Simulation summary

ThRh2B2C [#139] | r2SCAN | relative increase in electrical resistivity with temperature at room temperature 0.41 % per K | resistivity ρ at T = 77 K 1.7 μΩ·cm | resistivity of a 8 nm nanowire along the most favorable of the three axes at room temperature 28 μΩ·cm | current-weighted electron mean free path at room temperature 15 nm | Drude relaxation time at room temperature 19 fs | electronic thermal conductivity κe at room temperature estimated using the Wiedemann-Franz law 55 W m⁻¹ K⁻¹
B2 YRh | r2SCAN | relative increase in electrical resistivity with temperature at room temperature 0.35 % per K | resistivity ρ at T = 77 K 1.1 μΩ·cm | current-weighted electron mean free path at room temperature 28 nm | Drude relaxation time at room temperature 39 fs | electronic thermal conductivity κe at room temperature estimated using the Wiedemann-Franz law 120 W m⁻¹ K⁻¹ | plasma frequency 4.6 eV
palladium sulfide (Pd3S8) [#148] | r2SCAN | relative increase in electrical resistivity with temperature at room temperature 0.38 % per K | resistivity ρ at T = 77 K 6.0 μΩ·cm | resistivity of a 8 nm nanowire along the most favorable of the three axes at room temperature 64 μΩ·cm | current-weighted electron mean free path at room temperature 5.0 nm | Drude relaxation time at room temperature 8.8 fs | electronic thermal conductivity κe at room temperature estimated using the Wiedemann-Franz law 17 W m⁻¹ K⁻¹
niobium nickel arsenide (NbNiAs2) [#62] | r2SCAN | relative increase in electrical resistivity with temperature at room temperature 0.37 % per K | resistivity ρ at T = 77 K 6.7 μΩ·cm | resistivity of a 8 nm nanowire along the most favorable of the three axes at room temperature 64 μΩ·cm | current-weighted electron mean free path at room temperature 5.7 nm | Drude relaxation time at room temperature 14 fs | electronic thermal conductivity κe at room temperature estimated using the Wiedemann-Franz law 15 W m⁻¹ K⁻¹
Ti-Mn-Pt compound Ti2MnPt [#123] | r2SCAN | relative increase in electrical resistivity with temperature at room temperature 0.36 % per K | resistivity ρ at T = 77 K 4.4 μΩ·cm | resistivity of a 8 nm nanowire along the most favorable of the three axes at room temperature 29 μΩ·cm | current-weighted electron mean free path at room temperature 4.6 nm | Drude relaxation time at room temperature 8.5 fs | electronic thermal conductivity κe at room temperature estimated using the Wiedemann-Franz law 28 W m⁻¹ K⁻¹
Zr-Rh compound ZrRh [#62] | r2SCAN | relative increase in electrical resistivity with temperature at room temperature 0.35 % per K | resistivity ρ at T = 77 K 5.6 μΩ·cm | resistivity of a 8 nm nanowire along the most favorable of the three axes at room temperature 50 μΩ·cm | current-weighted electron mean free path at room temperature 7.7 nm | Drude relaxation time at room temperature 16 fs | electronic thermal conductivity κe at room temperature estimated using the Wiedemann-Franz law 23 W m⁻¹ K⁻¹
magnesium palladium antimonide (MgPd2Sb) [#225] | PBEsol with spin–orbit coupling | relative increase in electrical resistivity with temperature at room temperature 0.34 % per K | resistivity ρ at T = 77 K 6.4 μΩ·cm | resistivity of a 8 nm nanowire along the most favorable of the three axes at room temperature 44 μΩ·cm | current-weighted electron mean free path at room temperature 4.8 nm | Drude relaxation time at room temperature 5.5 fs | electronic thermal conductivity κe at room temperature estimated using the Wiedemann-Franz law 26 W m⁻¹ K⁻¹
barium bismuth oxide (Ba3BiO) [#221] | r2SCAN | relative increase in electrical resistivity with temperature at room temperature 0.35 % per K | resistivity ρ at T = 77 K 8.8 μΩ·cm | resistivity of a 8 nm nanowire along the most favorable of the three axes at room temperature 64 μΩ·cm | current-weighted electron mean free path at room temperature 5.5 nm | Drude relaxation time at room temperature 10 fs | electronic thermal conductivity κe at room temperature estimated using the Wiedemann-Franz law 17 W m⁻¹ K⁻¹
Zr-Ni compound Zr2Ni7 [#12] | r2SCAN | relative increase in electrical resistivity with temperature at room temperature 0.37 % per K | resistivity ρ at T = 77 K 3.3 μΩ·cm | resistivity of a 8 nm nanowire along the most favorable of the three axes at room temperature 31 μΩ·cm | current-weighted electron mean free path at room temperature 6.1 nm | Drude relaxation time at room temperature 19 fs | electronic thermal conductivity κe at room temperature estimated using the Wiedemann-Franz law 30 W m⁻¹ K⁻¹
Ba2Mg16Al [R3m] | r2SCAN | relative increase in electrical resistivity with temperature at room temperature 0.36 % per K | resistivity ρ at T = 77 K 6.0 μΩ·cm | resistivity of a 8 nm nanowire along the most favorable of the three axes at room temperature 69 μΩ·cm | current-weighted electron mean free path at room temperature 7.8 nm | Drude relaxation time at room temperature 15 fs | electronic thermal conductivity κe at room temperature estimated using the Wiedemann-Franz law 19 W m⁻¹ K⁻¹
PtTe [R-3m] | r2SCAN | relative increase in electrical resistivity with temperature at room temperature 0.35 % per K | resistivity ρ at T = 77 K 2.7 μΩ·cm | resistivity of a 8 nm nanowire along the most favorable of the three axes at room temperature 23 μΩ·cm | current-weighted electron mean free path at room temperature 9.7 nm | Drude relaxation time at room temperature 11 fs | electronic thermal conductivity κe at room temperature estimated using the Wiedemann-Franz law 55 W m⁻¹ K⁻¹
Hf2TiN [Immm] | PBEsol with spin–orbit coupling | relative increase in electrical resistivity with temperature at room temperature 0.39 % per K | resistivity ρ at T = 77 K 4.1 μΩ·cm | resistivity of a 8 nm nanowire along the most favorable of the three axes at room temperature 26 μΩ·cm | current-weighted electron mean free path at room temperature 5.8 nm | Drude relaxation time at room temperature 13 fs | electronic thermal conductivity κe at room temperature estimated using the Wiedemann-Franz law 26 W m⁻¹ K⁻¹
MgTi3N [Pm-3m] | r2SCAN | relative increase in electrical resistivity with temperature at room temperature 0.40 % per K | resistivity ρ at T = 77 K 4.1 μΩ·cm | resistivity of a 8 nm nanowire along the most favorable of the three axes at room temperature 59 μΩ·cm | current-weighted electron mean free path at room temperature 4.0 nm | Drude relaxation time at room temperature 12 fs | electronic thermal conductivity κe at room temperature estimated using the Wiedemann-Franz law 19 W m⁻¹ K⁻¹
half-Heusler NiZnSb | PBEsol with spin–orbit coupling | relative increase in electrical resistivity with temperature at room temperature 0.36 % per K | resistivity ρ at T = 77 K 1.3 μΩ·cm | resistivity of a 8 nm nanowire along the most favorable of the three axes at room temperature 18 μΩ·cm | current-weighted electron mean free path at room temperature 13 nm | Drude relaxation time at room temperature 14 fs | electronic thermal conductivity κe at room temperature estimated using the Wiedemann-Franz law 91 W m⁻¹ K⁻¹
AlB2-type yttrium diboride | r2SCAN | relative increase in electrical resistivity with temperature at room temperature 0.48 % per K | resistivity ρ at T = 77 K 1.0 μΩ·cm | resistivity of a 8 nm nanowire along the most favorable of the three axes at room temperature 27 μΩ·cm | current-weighted electron mean free path at room temperature 9.7 nm | Drude relaxation time at room temperature 12 fs | electronic thermal conductivity κe at room temperature estimated using the Wiedemann-Franz law 50 W m⁻¹ K⁻¹
tin niobium sulfide (SnNbS2) [#194] | PBEsol with spin–orbit coupling | relative increase in electrical resistivity with temperature at room temperature 0.36 % per K | resistivity ρ at T = 77 K 5.5 μΩ·cm | current-weighted electron mean free path at room temperature 11 nm | Drude relaxation time at room temperature 10 fs | electronic thermal conductivity κe at room temperature estimated using the Wiedemann-Franz law 26 W m⁻¹ K⁻¹ | plasma frequency 4.1 eV
terbium cobalt silicide (TbCo2Si2) [#139] | r2SCAN | relative increase in electrical resistivity with temperature at room temperature 0.40 % per K | resistivity ρ at T = 77 K 1.5 μΩ·cm | resistivity of a 8 nm nanowire along the most favorable of the three axes at room temperature 18 μΩ·cm | current-weighted electron mean free path at room temperature 12 nm | Drude relaxation time at room temperature 22 fs | electronic thermal conductivity κe at room temperature estimated using the Wiedemann-Franz law 56 W m⁻¹ K⁻¹
Rb-Au compound Rb2Au3 [#71] | r2SCAN | relative increase in electrical resistivity with temperature at room temperature 0.34 % per K | resistivity ρ at T = 77 K 4.3 μΩ·cm | resistivity of a 8 nm nanowire along the most favorable of the three axes at room temperature 21 μΩ·cm | current-weighted electron mean free path at room temperature 16 nm | Drude relaxation time at room temperature 17 fs | electronic thermal conductivity κe at room temperature estimated using the Wiedemann-Franz law 40 W m⁻¹ K⁻¹
Pd-Pt-Ag compound Pd2PtAg [#65] | PBEsol with spin–orbit coupling | relative increase in electrical resistivity with temperature at room temperature 0.35 % per K | resistivity ρ at T = 77 K 1.7 μΩ·cm | resistivity of a 8 nm nanowire along the most favorable of the three axes at room temperature 12 μΩ·cm | current-weighted electron mean free path at room temperature 8.8 nm | Drude relaxation time at room temperature 16 fs | electronic thermal conductivity κe at room temperature estimated using the Wiedemann-Franz law 76 W m⁻¹ K⁻¹
hafnium zinc antimonide (Hf5ZnSb3) [#193] | r2SCAN | relative increase in electrical resistivity with temperature at room temperature 0.35 % per K | resistivity ρ at T = 77 K 9.5 μΩ·cm | resistivity of a 8 nm nanowire along the most favorable of the three axes at room temperature 61 μΩ·cm | current-weighted electron mean free path at room temperature 5.7 nm | Drude relaxation time at room temperature 13 fs | electronic thermal conductivity κe at room temperature estimated using the Wiedemann-Franz law 15 W m⁻¹ K⁻¹
Ca-Pd-Zn compound Ca2PdZn2 [#71] | r2SCAN | relative increase in electrical resistivity with temperature at room temperature 0.35 % per K | resistivity ρ at T = 77 K 3.8 μΩ·cm | resistivity of a 8 nm nanowire along the most favorable of the three axes at room temperature 27 μΩ·cm | current-weighted electron mean free path at room temperature 7.6 nm | Drude relaxation time at room temperature 11 fs | electronic thermal conductivity κe at room temperature estimated using the Wiedemann-Franz law 37 W m⁻¹ K⁻¹
Sc2CoNiAl [Imm2] | r2SCAN | relative increase in electrical resistivity with temperature at room temperature 0.37 % per K | resistivity ρ at T = 77 K 3.3 μΩ·cm | resistivity of a 8 nm nanowire along the most favorable of the three axes at room temperature 17 μΩ·cm | current-weighted electron mean free path at room temperature 4.9 nm | Drude relaxation time at room temperature 11 fs | electronic thermal conductivity κe at room temperature estimated using the Wiedemann-Franz law 30 W m⁻¹ K⁻¹
α-cerium [#225] | r2SCAN | relative increase in electrical resistivity with temperature at room temperature 0.34 % per K | resistivity ρ at T = 77 K 3.3 μΩ·cm | resistivity of a 8 nm nanowire along the most favorable of the three axes at room temperature 28 μΩ·cm | current-weighted electron mean free path at room temperature 6.3 nm | Drude relaxation time at room temperature 14 fs | electronic thermal conductivity κe at room temperature estimated using the Wiedemann-Franz law 46 W m⁻¹ K⁻¹
Ti5CN4 [#166] | r2SCAN | relative increase in electrical resistivity with temperature at room temperature 0.45 % per K | resistivity ρ at T = 77 K 1.3 μΩ·cm | resistivity of a 8 nm nanowire along the most favorable of the three axes at room temperature 28 μΩ·cm | current-weighted electron mean free path at room temperature 4.3 nm | Drude relaxation time at room temperature 6.1 fs | electronic thermal conductivity κe at room temperature estimated using the Wiedemann-Franz law 38 W m⁻¹ K⁻¹
CaCu5-type YCu5 | r2SCAN | relative increase in electrical resistivity with temperature at room temperature 0.35 % per K | resistivity ρ at T = 77 K 1.5 μΩ·cm | resistivity of a 8 nm nanowire along the most favorable of the three axes at room temperature 11 μΩ·cm | current-weighted electron mean free path at room temperature 12 nm | Drude relaxation time at room temperature 15 fs | electronic thermal conductivity κe at room temperature estimated using the Wiedemann-Franz law 85 W m⁻¹ K⁻¹
magnesium iridium arsenide (Mg4Ir7As6) [#229] | PBEsol with spin–orbit coupling | relative increase in electrical resistivity with temperature at room temperature 0.36 % per K | resistivity ρ at T = 77 K 16 μΩ·cm | resistivity of a 8 nm nanowire along the most favorable of the three axes at room temperature 110 μΩ·cm | current-weighted electron mean free path at room temperature 4.3 nm | Drude relaxation time at room temperature 11 fs | electronic thermal conductivity κe at room temperature estimated using the Wiedemann-Franz law 8.3 W m⁻¹ K⁻¹
C15 CaPt2 [Fd-3m] | PBEsol with spin–orbit coupling | relative increase in electrical resistivity with temperature at room temperature 0.35 % per K | resistivity ρ at T = 77 K 6.2 μΩ·cm | resistivity of a 8 nm nanowire along the most favorable of the three axes at room temperature 50 μΩ·cm | current-weighted electron mean free path at room temperature 4.8 nm | Drude relaxation time at room temperature 8.8 fs | electronic thermal conductivity κe at room temperature estimated using the Wiedemann-Franz law 23 W m⁻¹ K⁻¹
fluorite-type AuIn2 | PBEsol with spin–orbit coupling | relative increase in electrical resistivity with temperature at room temperature 0.34 % per K | resistivity ρ at T = 77 K 1.8 μΩ·cm | resistivity of a 8 nm nanowire along the most favorable of the three axes at room temperature 21 μΩ·cm | current-weighted electron mean free path at room temperature 14 nm | Drude relaxation time at room temperature 11 fs | electronic thermal conductivity κe at room temperature estimated using the Wiedemann-Franz law 85 W m⁻¹ K⁻¹
TbPdSn [Pnma] | r2SCAN | relative increase in electrical resistivity with temperature at room temperature 0.34 % per K | resistivity ρ at T = 77 K 8.6 μΩ·cm | resistivity of a 8 nm nanowire along the most favorable of the three axes at room temperature 46 μΩ·cm | current-weighted electron mean free path at room temperature 5.4 nm | Drude relaxation time at room temperature 8.6 fs | electronic thermal conductivity κe at room temperature estimated using the Wiedemann-Franz law 18 W m⁻¹ K⁻¹
YCuSi [P63/mmc] | r2SCAN | relative increase in electrical resistivity with temperature at room temperature 0.37 % per K | resistivity ρ at T = 77 K 6.2 μΩ·cm | resistivity of a 8 nm nanowire along the most favorable of the three axes at room temperature 67 μΩ·cm | current-weighted electron mean free path at room temperature 8.5 nm | Drude relaxation time at room temperature 13 fs | electronic thermal conductivity κe at room temperature estimated using the Wiedemann-Franz law 16 W m⁻¹ K⁻¹
Sc3As2Te [#194] | PBEsol with spin–orbit coupling | relative increase in electrical resistivity with temperature at room temperature 0.38 % per K | resistivity ρ at T = 77 K 2.3 μΩ·cm | resistivity of a 8 nm nanowire along the most favorable of the three axes at room temperature 28 μΩ·cm | current-weighted electron mean free path at room temperature 14 nm | Drude relaxation time at room temperature 27 fs | electronic thermal conductivity κe at room temperature estimated using the Wiedemann-Franz law 36 W m⁻¹ K⁻¹
tantalum boride (Ta3B2) [#127] | r2SCAN | relative increase in electrical resistivity with temperature at room temperature 0.42 % per K | resistivity ρ at T = 77 K 0.98 μΩ·cm | resistivity of a 8 nm nanowire along the most favorable of the three axes at room temperature 20 μΩ·cm | current-weighted electron mean free path at room temperature 17 nm | Drude relaxation time at room temperature 23 fs | electronic thermal conductivity κe at room temperature estimated using the Wiedemann-Franz law 79 W m⁻¹ K⁻¹